Relaxed structures from a DFT study of interstitial Mo in Ga7AlAs8 (F-43m)

They can include metastable forms and reference structures, such as a clean host or a free molecule. Learned potentials proposed many of the starting structures, and made any amorphous part.

A periodic cell (Al4As32Ga28Mo), relaxed in HSE06:
65
Lattice="0 11.3396 0 -11.3396 0 0 0 0 11.3396" pbc="T T T"
Al -0.004 5.649 0.004
Ga -5.676 5.664 0.004
Al -5.661 11.334 0.006
As -7.135 1.387 1.392
As -1.403 1.409 1.405
As -4.237 4.246 1.38
As -9.917 4.254 1.424
As -7.086 7.092 1.403
As -1.392 7.122 1.393
As -9.921 9.918 1.418
As -4.253 9.913 1.421
Ga -11.331 2.816 2.826
Ga -5.71 2.767 2.752
Ga -8.481 5.677 2.827
Ga -2.775 5.721 2.777
Ga -5.672 8.483 2.837
Ga -2.813 11.333 2.813
Ga -11.323 8.507 2.856
Ga -8.516 11.321 2.861
As -4.226 1.386 4.226
Mo -4.224 4.241 4.227
As -1.378 4.247 4.238
As -9.919 1.416 4.265
As -7.068 4.291 4.267
As -9.915 7.071 4.255
As -4.285 7.074 4.286
As -7.076 9.915 4.259
As -1.422 9.913 4.253
Ga -5.662 0.012 5.663
Ga -8.475 2.837 5.661
Ga -2.752 2.767 5.711
Al -5.737 5.731 5.738
Ga -0.002 5.665 5.678
Ga -8.518 8.514 5.666
Ga -2.836 8.483 5.673
Al -0.006 11.334 5.661
As -7.083 1.412 7.083
As -1.391 1.386 7.135
As -9.908 4.248 7.078
As -4.267 4.292 7.068
As -7.133 7.13 7.133
As -1.402 7.093 7.087
As -9.929 9.934 7.084
As -4.257 9.915 7.077
Ga -8.5 0 8.501
Ga -5.661 2.837 8.475
Ga -11.324 2.856 8.513
Ga -8.521 5.665 8.522
Ga -2.827 5.677 8.481
Ga -11.33 8.506 8.507
Ga -5.666 8.513 8.518
Ga -2.861 11.321 8.518
As -9.917 1.417 9.917
As -4.265 1.417 9.92
As -7.076 4.248 9.91
As -1.425 4.254 9.918
As -9.939 7.079 9.941
As -4.254 7.072 9.916
As -7.083 9.933 9.929
As -1.416 9.917 9.921
Ga -2.826 2.815 11.333
Ga -8.513 2.855 11.324
Ga -8.506 8.506 11.331
Ga -2.854 8.508 11.323
Ga -11.331 11.333 11.332

A periodic cell (Al4As32Ga28Mo, charge +4), relaxed in HSE06:
65
Lattice="0 11.3396 0 -11.3396 0 0 0 0 11.3396" pbc="T T T"
Ga -8.494 2.83 0.006
Ga -2.836 8.515 0.006
Al -5.683 11.323 0.002
As -1.44 1.34 1.438
As -7.113 1.377 1.405
As -4.322 4.225 1.44
As -9.904 4.278 1.389
As -7.089 7.086 1.432
As -1.387 7.106 1.388
As -9.917 9.916 1.432
As -4.291 9.893 1.407
Mo -2.841 2.827 2.843
Ga -11.212 2.85 2.815
Ga -5.842 2.855 2.815
Ga -8.495 5.661 2.836
Ga -2.812 5.798 2.816
Ga -5.677 8.492 2.848
Ga -0.006 8.515 2.837
Ga -2.808 11.166 2.807
Ga -8.511 11.33 2.848
As -9.881 7.126 4.215
As -7.089 9.916 4.243
As -9.935 1.396 4.269
As -4.26 1.413 4.256
As -1.44 4.227 4.326
As -7.113 4.264 4.29
As -4.27 7.07 4.27
As -1.407 9.894 4.291
Ga -8.512 2.819 5.675
Al -5.684 5.666 5.684
Ga -8.487 8.521 5.688
Ga -2.847 8.491 5.677
Ga -5.718 11.282 5.724
Al -0.003 11.324 5.682
Ga -2.812 2.857 5.842
Ga -11.188 5.813 5.752
As -7.09 1.424 7.089
As -1.407 1.377 7.112
As -9.915 4.233 7.092
As -4.29 4.262 7.113
As -7.084 7.086 7.084
As -1.43 7.087 7.09
As -9.922 9.924 7.083
As -4.241 9.912 7.093
Ga -5.676 2.818 8.512
Ga -0.006 2.83 8.493
Ga -8.5 5.697 8.502
Ga -2.836 5.661 8.494
Ga -11.309 8.505 8.501
Ga -5.688 8.519 8.488
Ga -8.484 11.318 8.485
Ga -2.847 11.329 8.514
As -4.27 1.396 9.935
As -9.878 1.452 9.878
As -7.091 4.234 9.918
As -1.387 4.279 9.904
As -9.925 7.082 9.926
As -4.214 7.126 9.882
As -7.083 9.923 9.922
As -1.428 9.917 9.919
Ga -2.812 2.848 11.209
Ga -5.75 5.812 11.192
Ga -11.19 11.259 11.193
Al -11.33 5.676 11.331
Ga -8.5 8.505 11.311

A periodic cell (Al4As32Ga28Mo, charge +4, net moment 2 μB), relaxed in HSE06:
65
Lattice="0 11.3396 0 -11.3396 0 0 0 0 11.3396" pbc="T T T"
Ga -8.498 2.828 0.007
Ga -2.836 8.511 0.009
Al -5.686 11.324 0
As -7.111 1.386 1.402
As -1.399 1.383 1.389
As -4.296 4.234 1.403
As -9.898 4.278 1.39
As -7.09 7.097 1.441
As -1.391 7.1 1.392
As -9.911 9.909 1.438
As -4.275 9.907 1.405
Ga -11.176 2.83 2.825
Ga -5.828 2.849 2.823
Mo -2.824 2.844 2.827
Ga -8.497 5.664 2.837
Ga -2.829 5.815 2.829
Ga -5.665 8.504 2.845
Ga -0.008 8.511 2.836
Ga -2.803 11.207 2.803
Ga -8.504 11.333 2.846
As -9.893 7.117 4.222
As -7.09 9.913 4.241
As -9.918 1.383 4.283
As -4.278 1.406 4.283
As -1.415 4.231 4.305
As -7.115 4.265 4.286
As -4.281 7.079 4.282
As -1.405 9.906 4.277
Ga -8.508 2.818 5.671
Al -5.689 5.661 5.691
Ga -8.492 8.516 5.687
Ga -2.845 8.503 5.665
Al -0.002 11.323 5.689
Ga -2.826 2.846 5.841
Ga -11.185 5.819 5.787
Ga -5.747 11.258 5.752
As -7.094 1.43 7.094
As -1.401 1.383 7.117
As -9.911 4.224 7.097
As -4.289 4.266 7.121
As -7.089 7.089 7.089
As -1.44 7.098 7.091
As -9.92 9.919 7.088
As -4.239 9.91 7.093
Ga -5.674 2.817 8.509
Ga -0.004 2.827 8.499
Ga -8.503 5.695 8.504
Ga -2.838 5.665 8.498
Ga -11.314 8.503 8.502
Ga -5.687 8.516 8.493
Ga -8.489 11.317 8.49
Ga -2.845 11.33 8.507
As -9.886 1.445 9.888
As -4.283 1.383 9.915
As -7.099 4.225 9.913
As -1.387 4.279 9.894
As -9.926 7.081 9.927
As -4.222 7.119 9.894
As -7.088 9.918 9.922
As -1.436 9.907 9.913
Ga -2.825 2.83 11.167
Ga -5.784 5.817 11.187
Ga -11.188 11.227 11.189
Al -11.332 5.67 11.331
Ga -8.502 8.502 11.316

A periodic cell (Al4As32Ga28Mo, charge +6), relaxed in HSE06:
65
Lattice="0 11.3396 0 -11.3396 0 0 0 0 11.3396" pbc="T T T"
Ga -8.491 2.84 0.009
Ga -2.826 8.514 0.009
Al -5.681 11.325 0.006
As -7.102 1.388 1.397
As -1.43 1.449 1.448
As -4.217 4.235 1.448
As -9.881 4.305 1.381
As -1.361 7.124 1.381
As -4.278 9.903 1.397
As -7.092 7.115 1.463
As -9.89 9.913 1.463
Mo -2.829 2.837 2.85
Ga -11.109 2.853 2.831
Ga -5.863 2.858 2.826
Ga -8.49 5.677 2.846
Ga -2.813 5.897 2.831
Ga -11.329 8.515 2.845
Ga -2.808 11.143 2.826
Ga -8.495 0.016 2.853
Ga -5.65 8.51 2.854
As -4.215 1.451 4.232
As -1.427 4.239 4.236
As -9.892 7.114 4.232
As -7.096 9.909 4.231
As -9.909 1.385 4.301
As -7.101 4.286 4.297
As -4.281 7.097 4.301
As -1.38 9.905 4.297
Ga -8.495 2.832 5.672
Al -5.682 5.68 5.701
Ga -8.492 8.513 5.704
Ga -2.834 8.51 5.672
Al -11.325 11.323 5.702
Ga -11.156 5.85 5.848
Ga -2.806 2.86 5.88
Ga -5.841 11.165 5.859
As -1.38 1.39 7.12
As -7.095 1.451 7.115
As -9.892 4.224 7.112
As -4.277 4.287 7.12
As -7.077 7.098 7.096
As -1.443 7.113 7.112
As -9.907 9.929 7.096
As -4.215 9.91 7.115
Ga -2.834 0.014 8.514
Ga -11.327 2.839 8.511
Ga -5.651 2.833 8.514
Ga -8.49 5.712 8.51
Ga -2.828 5.678 8.511
Ga -11.294 8.516 8.51
Ga -5.687 8.513 8.513
Ga -8.492 11.319 8.513
As -4.281 1.385 9.927
As -9.891 1.45 9.912
As -7.092 4.223 9.911
As -1.363 4.303 9.898
As -9.909 7.097 9.926
As -4.216 7.116 9.912
As -7.075 9.931 9.929
As -1.444 9.913 9.911
Ga -2.813 2.853 11.128
Ga -5.832 5.852 11.174
Ga -11.154 11.173 11.175
Al -11.31 5.695 11.327
Ga -8.49 8.515 11.312

A periodic cell (Al4As32Ga28Mo, charge +5, net moment 1 μB), relaxed in HSE06:
65
Lattice="0 11.3396 0 -11.3396 0 0 0 0 11.3396" pbc="T T T"
Ga -8.496 2.83 0.003
Ga -2.837 8.509 0.003
Al -5.69 11.316 -0.001
As -7.109 1.379 1.399
As -1.436 1.393 1.435
As -4.273 4.23 1.435
As -9.897 4.286 1.381
As -7.095 7.095 1.447
As -1.38 7.109 1.38
As -9.91 9.91 1.445
As -4.287 9.897 1.399
Ga -11.157 2.843 2.824
Mo -2.84 2.827 2.842
Ga -5.844 2.852 2.814
Ga -8.497 5.662 2.839
Ga -2.822 5.849 2.823
Ga -5.669 8.502 2.847
Ga -0.004 8.509 2.838
Ga -2.813 11.162 2.814
Ga -8.503 11.336 2.847
As -9.892 7.114 4.22
As -7.096 9.91 4.239
As -9.923 1.381 4.285
As -4.262 1.405 4.262
As -1.434 4.232 4.274
As -7.108 4.267 4.287
As -4.284 7.082 4.285
As -1.398 9.897 4.288
Ga -8.504 2.82 5.67
Al -5.69 5.667 5.691
Ga -8.493 8.513 5.691
Ga -2.847 8.502 5.67
Al -11.338 11.316 5.691
Ga -2.813 2.853 5.844
Ga -11.18 5.826 5.797
Ga -5.758 11.247 5.76
As -7.095 1.428 7.096
As -1.399 1.38 7.109
As -9.909 4.222 7.096
As -4.286 4.267 7.109
As -7.087 7.088 7.088
As -1.445 7.096 7.095
As -9.918 9.919 7.088
As -4.239 9.909 7.097
Ga -5.67 2.821 8.505
Ga -0.003 2.829 8.497
Ga -8.501 5.7 8.502
Ga -2.837 5.663 8.497
Ga -11.307 8.505 8.501
Ga -5.691 8.513 8.494
Ga -8.493 11.316 8.493
Ga -2.846 11.335 8.505
As -9.892 1.447 9.893
As -4.284 1.381 9.923
As -7.095 4.223 9.91
As -1.381 4.285 9.897
As -9.921 7.085 9.923
As -4.22 7.114 9.892
As -7.088 9.92 9.918
As -1.443 9.91 9.911
Ga -2.823 2.843 11.157
Ga -5.795 5.826 11.182
Ga -11.18 11.211 11.182
Al -11.325 5.68 11.325
Ga -8.5 8.505 11.309

A periodic cell (Al4As32Ga28Mo, charge +3, net moment 3 μB), relaxed in DD-RSH-CAM:
65
Lattice="0 11.3396 0 -11.3396 0 0 0 0 11.3396" pbc="T T T"
As -7.202 1.325 1.318
As -1.322 7.2 1.301
As -1.41 1.419 1.393
As -9.93 4.266 1.424
As -7.103 7.109 1.39
As -9.93 9.934 1.396
As -4.262 9.935 1.426
As -4.26 4.25 1.452
Ga -5.826 2.699 2.67
Ga -2.697 5.845 2.676
Ga -2.815 0.019 2.797
Ga -0.009 2.818 2.8
Ga -8.497 5.704 2.798
Ga -11.31 8.546 2.849
Ga -5.696 8.499 2.802
Ga -8.55 11.313 2.862
As -4.262 1.468 4.239
Mo -4.251 4.246 4.225
As -7.042 4.266 4.25
As -1.474 4.254 4.238
As -9.928 7.071 4.242
As -7.071 9.926 4.245
As -1.443 9.932 4.241
As -9.942 1.434 4.256
As -4.287 7.032 4.269
Ga -8.54 8.538 5.64
Al -11.332 11.315 5.645
Ga -5.7 0.018 5.682
Ga -8.5 2.818 5.68
Ga -0.018 5.697 5.677
Ga -2.82 8.5 5.677
Ga -2.69 2.701 5.8
Al -5.822 5.803 5.8
As -4.269 4.267 7.018
As -7.111 1.409 7.091
As -9.929 4.261 7.056
As -1.409 7.109 7.083
As -9.933 9.934 7.073
As -4.266 9.922 7.056
As -1.341 1.326 7.178
As -7.19 7.175 7.166
Ga -5.698 2.819 8.478
Ga -11.317 2.866 8.522
Ga -8.548 5.659 8.529
Ga -2.818 5.703 8.475
Ga -11.335 8.523 8.5
Ga -5.668 8.538 8.521
Ga -8.528 11.338 8.503
Ga -2.883 11.315 8.529
As -9.931 1.424 9.913
As -4.278 1.435 9.923
As -7.071 4.261 9.909
As -1.442 4.265 9.908
As -9.943 7.096 9.922
As -4.263 7.072 9.903
As -7.1 9.937 9.913
As -1.421 9.931 9.909
Ga -0.001 0.002 11.317
Ga -2.818 2.817 11.328
Ga -8.541 2.871 11.296
Al -11.324 5.649 11.303
Ga -5.696 5.699 11.338
Ga -8.521 8.521 11.315
Ga -2.873 8.546 11.29
Al -5.668 11.314 11.312

A periodic cell (Al4As32Ga28Mo, charge +2, net moment 2 μB), relaxed in DD-RSH-CAM:
65
Lattice="0 11.3396 0 -11.3396 0 0 0 0 11.3396" pbc="T T T"
As -7.202 1.321 1.331
As -1.414 1.422 1.392
As -4.279 4.233 1.41
As -9.92 4.268 1.425
As -7.096 7.109 1.389
As -1.377 7.141 1.357
As -9.938 9.924 1.406
As -4.257 9.944 1.415
Ga -5.798 2.717 2.646
Ga -2.833 0.039 2.81
Ga -0.002 2.82 2.802
Ga -8.477 5.695 2.814
Ga -2.776 5.793 2.756
Ga -11.332 8.526 2.845
Ga -5.698 8.522 2.798
Ga -8.558 11.31 2.87
As -4.26 1.496 4.24
As -7.016 4.26 4.243
Mo -4.243 4.266 4.222
As -9.918 7.078 4.239
As -1.437 9.945 4.236
As -9.94 1.435 4.262
As -1.428 4.235 4.256
As -4.304 7.11 4.284
As -7.079 9.932 4.251
Ga -5.685 0.037 5.663
Ga -8.484 2.831 5.664
Ga -0.009 5.698 5.671
Ga -8.528 8.53 5.653
Ga -2.818 8.521 5.677
Al -11.333 11.319 5.653
Ga -2.664 2.718 5.773
Al -5.777 5.827 5.756
As -4.263 4.26 6.994
As -7.104 1.414 7.085
As -9.927 4.256 7.053
As -1.411 7.109 7.078
As -9.932 9.932 7.079
As -4.272 9.933 7.058
As -1.353 1.32 7.181
As -7.182 7.142 7.161
Ga -8.52 0 8.501
Ga -5.685 2.834 8.462
Ga -11.322 2.861 8.515
Ga -8.556 5.651 8.534
Ga -2.835 5.694 8.457
Ga -11.338 8.517 8.503
Ga -5.673 8.53 8.508
Ga -2.889 11.309 8.537
As -9.933 1.418 9.911
As -4.284 1.435 9.917
As -7.075 4.256 9.906
As -1.444 4.268 9.899
As -9.955 7.085 9.934
As -4.259 7.08 9.898
As -7.1 9.93 9.913
As -1.423 9.924 9.916
Ga -0.004 0 11.323
Ga -2.825 2.819 11.319
Ga -8.537 2.862 11.299
Al -0.005 5.647 11.325
Ga -5.69 5.697 11.327
Ga -8.525 8.516 11.319
Ga -2.862 8.526 11.311
Al -5.674 11.319 11.311

A periodic cell (Al4As32Ga28Mo, charge +1, net moment 1 μB), relaxed in DD-RSH-CAM:
65
Lattice="0 11.3396 0 -11.3396 0 0 0 0 11.3396" pbc="T T T"
As -7.176 1.335 1.347
As -1.417 1.429 1.397
As -4.268 4.235 1.393
As -9.925 4.265 1.409
As -7.099 7.109 1.392
As -1.388 7.129 1.368
As -9.944 9.922 1.406
As -4.258 9.941 1.423
Ga -5.815 2.786 2.671
Ga -2.841 0.049 2.821
Ga -0.001 2.831 2.809
Ga -8.494 5.69 2.807
Ga -2.785 5.758 2.764
Ga -5.691 8.512 2.812
Ga 0 8.518 2.847
Ga -8.549 11.311 2.861
As -4.248 1.523 4.23
As -1.415 4.237 4.247
As -7.077 4.267 4.242
Mo -4.242 4.253 4.219
As -9.926 7.076 4.244
As -1.442 9.943 4.237
As -9.939 1.426 4.258
As -4.296 7.104 4.277
As -7.074 9.937 4.253
Ga -5.666 0.059 5.644
Ga -8.513 8.514 5.65
Al -11.336 11.318 5.649
Ga -8.501 2.837 5.668
Al -5.747 5.74 5.721
Ga -0.02 5.683 5.671
Ga -2.831 8.513 5.67
Ga -2.687 2.784 5.793
As -4.262 4.267 7.05
As -7.099 1.421 7.078
As -9.932 4.26 7.067
As -7.141 7.115 7.122
As -1.414 7.11 7.079
As -9.924 9.927 7.07
As -4.273 9.938 7.054
As -1.367 1.333 7.157
Ga -8.513 0.002 8.492
Ga -5.688 2.84 8.478
Ga -11.327 2.853 8.511
Ga -8.54 5.666 8.518
Ga -2.828 5.688 8.471
Ga -11.337 8.519 8.5
Ga -5.67 8.516 8.494
Ga -2.883 11.312 8.529
As -9.931 1.415 9.911
As -4.282 1.428 9.918
As -7.087 4.261 9.91
As -1.43 4.265 9.905
As -9.949 7.089 9.93
As -4.263 7.077 9.904
As -7.092 9.928 9.904
As -1.427 9.918 9.92
Ga -0.011 0.003 11.326
Ga -2.83 2.829 11.319
Ga -8.53 2.854 11.306
Ga -5.691 5.682 11.338
Al -0.005 5.654 11.324
Ga -8.52 8.52 11.319
Ga -2.867 8.519 11.32
Al -5.67 11.318 11.317

A periodic cell (Al4As32Ga28Mo), relaxed in DD-RSH-CAM:
65
Lattice="0 11.3396 0 -11.3396 0 0 0 0 11.3396" pbc="T T T"
Al -0.004 5.647 0.005
Ga -5.674 5.662 0.007
Al -5.662 11.332 0.007
As -7.138 1.381 1.386
As -1.403 1.41 1.405
As -4.238 4.248 1.392
As -9.919 4.256 1.423
As -7.085 7.092 1.403
As -1.385 7.125 1.386
As -9.921 9.917 1.417
As -4.254 9.917 1.42
Ga -2.816 -0.001 2.816
Ga -11.336 2.819 2.829
Ga -5.715 2.764 2.75
Ga -8.479 5.674 2.827
Ga -2.772 5.727 2.774
Ga -5.669 8.481 2.836
Ga -11.321 8.508 2.857
Ga -8.517 11.319 2.863
As -4.228 1.399 4.229
Mo -4.228 4.245 4.23
As -1.39 4.248 4.239
As -9.924 1.414 4.268
As -7.06 4.29 4.266
As -9.914 7.068 4.255
As -4.285 7.067 4.286
As -7.073 9.915 4.259
As -1.421 9.917 4.254
Ga -5.66 0.015 5.661
Ga -8.474 2.837 5.658
Ga -2.75 2.765 5.716
Al -5.739 5.731 5.739
Ga -0.005 5.663 5.676
Ga -8.518 8.514 5.664
Ga -2.836 8.481 5.67
Al -0.007 11.332 5.662
As -7.082 1.413 7.082
As -1.385 1.38 7.138
As -9.908 4.248 7.074
As -4.266 4.292 7.061
As -7.132 7.128 7.132
As -1.402 7.092 7.086
As -9.93 9.936 7.082
As -4.257 9.915 7.074
Ga -8.499 0.001 8.5
Ga -5.658 2.837 8.474
Ga -11.322 2.857 8.514
Ga -8.522 5.663 8.523
Ga -2.827 5.674 8.479
Ga -11.33 8.506 8.507
Ga -5.663 8.513 8.518
Ga -2.863 11.319 8.519
As -9.917 1.416 9.916
As -4.267 1.415 9.925
As -7.073 4.248 9.909
As -1.424 4.256 9.92
As -9.942 7.076 9.944
As -4.254 7.068 9.915
As -7.08 9.935 9.93
As -1.416 9.917 9.921
Ga -2.828 2.818 11.338
Ga -8.513 2.856 11.322
Ga -8.506 8.506 11.332
Ga -2.856 8.508 11.321
Ga -11.331 11.334 11.332

A periodic cell (Al4As32Ga28Mo, charge +4), relaxed in DD-RSH-CAM:
65
Lattice="0 11.3396 0 -11.3396 0 0 0 0 11.3396" pbc="T T T"
Ga -8.493 2.83 0.008
Ga -2.837 8.516 0.008
Al -5.684 11.322 0.003
As -1.44 1.343 1.438
As -7.11 1.374 1.404
As -4.318 4.224 1.44
As -9.906 4.282 1.385
As -7.087 7.083 1.433
As -1.383 7.104 1.384
As -9.92 9.919 1.433
As -4.295 9.896 1.405
Mo -2.839 2.829 2.841
Ga -11.212 2.852 2.812
Ga -5.84 2.853 2.817
Ga -8.494 5.659 2.837
Ga -2.81 5.797 2.814
Ga -5.677 8.492 2.849
Ga -0.008 8.516 2.838
Ga -2.81 11.167 2.809
Ga -8.512 11.331 2.849
As -9.881 7.126 4.211
As -7.089 9.917 4.243
As -9.94 1.394 4.272
As -4.258 1.414 4.254
As -1.44 4.227 4.323
As -7.11 4.266 4.293
As -4.272 7.065 4.272
As -1.406 9.897 4.294
Ga -8.513 2.818 5.674
Al -5.685 5.665 5.685
Ga -11.193 5.808 5.744
Ga -8.487 8.521 5.686
Ga -2.848 8.49 5.676
Ga -5.715 11.284 5.721
Al -0.003 11.323 5.683
Ga -2.815 2.855 5.84
As -7.089 1.424 7.088
As -1.405 1.373 7.109
As -9.918 4.232 7.09
As -4.294 4.264 7.111
As -7.082 7.084 7.082
As -1.431 7.083 7.088
As -9.924 9.926 7.082
As -4.24 9.912 7.092
Ga -5.676 2.817 8.514
Ga -0.008 2.83 8.492
Ga -8.5 5.694 8.502
Ga -2.836 5.659 8.493
Ga -11.313 8.505 8.501
Ga -5.686 8.518 8.489
Ga -8.485 11.32 8.486
Ga -2.847 11.329 8.515
As -4.272 1.394 9.941
As -9.878 1.456 9.877
As -7.089 4.233 9.92
As -1.383 4.283 9.905
As -9.927 7.08 9.928
As -4.211 7.126 9.882
As -7.082 9.924 9.924
As -1.43 9.919 9.922
Ga -2.809 2.851 11.21
Ga -5.741 5.808 11.196
Ga -11.193 11.267 11.197
Al -11.329 5.677 11.331
Ga -8.5 8.505 11.315

A periodic cell (Al4As32Ga28Mo, charge +4, net moment 2 μB), relaxed in DD-RSH-CAM:
65
Lattice="0 11.3396 0 -11.3396 0 0 0 0 11.3396" pbc="T T T"
Ga -8.497 2.829 0.01
Ga -2.836 8.512 0.012
Al -5.685 11.323 0.001
As -7.101 1.386 1.401
As -1.406 1.384 1.38
As -4.288 4.243 1.387
As -9.905 4.281 1.387
As -7.089 7.096 1.44
As -1.386 7.098 1.388
As -9.911 9.913 1.439
As -4.279 9.91 1.403
Ga -11.183 2.834 2.826
Mo -2.821 2.847 2.823
Ga -5.812 2.85 2.822
Ga -8.496 5.662 2.836
Ga -2.828 5.816 2.827
Ga -5.666 8.504 2.846
Ga -0.008 8.513 2.836
Ga -2.807 11.21 2.808
Ga -8.502 11.335 2.846
As -9.893 7.116 4.219
As -7.089 9.915 4.243
As -9.927 1.38 4.286
As -4.274 1.404 4.29
As -1.424 4.231 4.315
As -7.106 4.266 4.286
As -4.284 7.073 4.285
As -1.404 9.909 4.282
Ga -8.506 2.817 5.667
Al -5.689 5.661 5.693
Ga -8.493 8.515 5.685
Ga -2.847 8.501 5.664
Al -0.005 11.32 5.691
Ga -2.833 2.838 5.85
Ga -11.191 5.813 5.778
Ga -5.742 11.26 5.752
As -7.095 1.429 7.093
As -1.399 1.375 7.119
As -9.911 4.223 7.091
As -4.295 4.27 7.122
As -7.086 7.085 7.086
As -1.441 7.096 7.089
As -9.923 9.921 7.085
As -4.238 9.907 7.095
Ga -5.678 2.817 8.511
Ga -0.003 2.827 8.497
Ga -8.503 5.692 8.503
Ga -2.838 5.666 8.497
Ga -11.315 8.503 8.502
Ga -5.688 8.514 8.495
Ga -8.489 11.317 8.492
Ga -2.847 11.326 8.51
As -9.885 1.448 9.89
As -4.288 1.377 9.915
As -7.098 4.226 9.916
As -1.381 4.286 9.892
As -9.927 7.079 9.928
As -4.218 7.119 9.895
As -7.085 9.921 9.926
As -1.436 9.908 9.917
Ga -2.828 2.834 11.156
Ga -5.773 5.811 11.194
Ga -11.193 11.237 11.195
Al -11.332 5.673 11.328
Ga -8.502 8.503 11.319

A periodic cell (Al4As32Ga28Mo, charge +6), relaxed in DD-RSH-CAM:
65
Lattice="0 11.3396 0 -11.3396 0 0 0 0 11.3396" pbc="T T T"
Ga -8.491 2.84 0.01
Ga -2.826 8.514 0.011
Al -5.683 11.323 0.007
As -7.098 1.386 1.395
As -1.431 1.452 1.448
As -4.214 4.235 1.448
As -9.883 4.308 1.378
As -1.357 7.122 1.378
As -4.28 9.908 1.395
As -7.089 7.112 1.466
As -9.893 9.916 1.466
Mo -2.828 2.838 2.849
Ga -11.111 2.854 2.83
Ga -5.86 2.858 2.826
Ga -8.49 5.674 2.846
Ga -2.812 5.895 2.83
Ga -11.331 8.515 2.846
Ga -2.808 11.146 2.826
Ga -8.495 0.018 2.854
Ga -5.648 8.51 2.854
As -4.213 1.452 4.231
As -1.427 4.239 4.233
As -9.895 7.111 4.23
As -7.093 9.913 4.229
As -9.915 1.382 4.304
As -7.097 4.288 4.299
As -4.284 7.091 4.304
As -1.377 9.909 4.299
Ga -8.495 2.832 5.669
Al -5.684 5.68 5.703
Ga -8.492 8.513 5.699
Ga -2.834 8.51 5.67
Al -11.326 11.322 5.704
Ga -11.165 5.841 5.839
Ga -5.831 11.175 5.849
Ga -2.807 2.86 5.877
As -1.377 1.387 7.116
As -7.092 1.453 7.112
As -9.895 4.221 7.109
As -4.279 4.289 7.116
As -7.075 7.098 7.094
As -1.446 7.11 7.11
As -9.907 9.93 7.095
As -4.213 9.913 7.112
Ga -2.834 0.016 8.514
Ga -11.329 2.838 8.511
Ga -5.649 2.832 8.515
Ga -8.49 5.708 8.51
Ga -2.828 5.676 8.511
Ga -11.298 8.516 8.51
Ga -5.682 8.513 8.514
Ga -8.492 11.324 8.514
As -4.284 1.382 9.933
As -9.894 1.452 9.915
As -7.09 4.22 9.914
As -1.359 4.306 9.901
As -9.91 7.096 9.928
As -4.214 7.112 9.915
As -7.074 9.932 9.93
As -1.446 9.916 9.914
Ga -2.812 2.854 11.129
Ga -5.823 5.843 11.183
Ga -11.163 11.182 11.184
Al -11.31 5.695 11.328
Ga -8.49 8.515 11.317

A periodic cell (Al4As32Ga28Mo, charge +5, net moment 1 μB), relaxed in DD-RSH-CAM:
65
Lattice="0 11.3396 0 -11.3396 0 0 0 0 11.3396" pbc="T T T"
Ga -8.496 2.829 0.005
Ga -2.837 8.509 0.005
Al -5.691 11.315 0.001
As -7.106 1.377 1.397
As -1.433 1.395 1.432
As -4.271 4.233 1.431
As -9.899 4.289 1.377
As -7.093 7.092 1.448
As -1.377 7.107 1.377
As -9.913 9.912 1.447
As -4.289 9.901 1.397
Ga -11.158 2.844 2.822
Mo -2.838 2.829 2.84
Ga -5.839 2.852 2.815
Ga -8.497 5.66 2.839
Ga -2.821 5.848 2.822
Ga -5.668 8.502 2.848
Ga -0.006 8.51 2.839
Ga -2.814 11.167 2.815
Ga -8.504 11.337 2.847
As -9.894 7.112 4.217
As -7.095 9.91 4.239
As -9.928 1.378 4.288
As -4.263 1.403 4.263
As -1.431 4.235 4.272
As -7.105 4.269 4.29
As -4.288 7.077 4.288
As -1.397 9.901 4.29
Ga -8.504 2.82 5.669
Al -5.691 5.666 5.692
Ga -8.494 8.512 5.688
Ga -2.847 8.502 5.669
Al 0.001 11.315 5.692
Ga -2.813 2.853 5.839
Ga -11.185 5.82 5.789
Ga -5.755 11.251 5.757
As -7.095 1.429 7.096
As -1.397 1.377 7.106
As -9.911 4.221 7.094
As -4.289 4.269 7.105
As -7.085 7.086 7.086
As -1.446 7.094 7.093
As -9.92 9.92 7.086
As -4.238 9.91 7.096
Ga -5.669 2.82 8.505
Ga -0.005 2.829 8.496
Ga -8.501 5.696 8.502
Ga -2.837 5.661 8.497
Ga -11.311 8.505 8.501
Ga -5.688 8.512 8.495
Ga -8.494 11.319 8.494
Ga -2.846 11.336 8.505
As -9.893 1.449 9.894
As -4.287 1.378 9.928
As -7.093 4.221 9.913
As -1.377 4.289 9.899
As -9.923 7.084 9.925
As -4.217 7.112 9.894
As -7.086 9.921 9.92
As -1.445 9.912 9.913
Ga -2.822 2.844 11.158
Ga -5.786 5.82 11.187
Ga -11.186 11.22 11.187
Al -11.325 5.681 11.325
Ga -8.5 8.505 11.313
